With r²SCAN, we obtain for the (100) surface of TaCuGa2 (P4/mmm) a surface energy of 1.8 J/m².

With r²SCAN, we obtain for GaPt₃ (P4/mbm) a rigidity modulus of 70 GPa and a Young modulus of 191 GPa.

With r²SCAN, we obtain for Cu3PSe2S2 (Pmn21) an E_form of -0.3 eV/atom.

With r²SCAN, we obtain for BiNaTe₂ (R-3m) a theoretical bandgap of 1.4 eV.

With r²SCAN, we obtain for the BiInO₆Te(10-12) surface (P-31c) a surface energy of 0.8 J/m².

Calculations on a neutral Cd vacancy in ordered Hg₀.₂₅Cd₀.₇₅Te (I-42m) (Cd-rich conditions) with r2SCAN+rVV10 yield an energy of formation of 2.4 eV.

Calculations on O₅PSb (C2/c) with DD-r2SCANH with spin-orbit coupling yield a DD-r²SCANH direct–fundamental gap difference Eg,dir − Eg of 0.00 eV.

With HSE06 with spin-orbit coupling, we obtain for CdCu₂SSe₃Sn (Cm) a theoretical bandgap of 0.7 eV.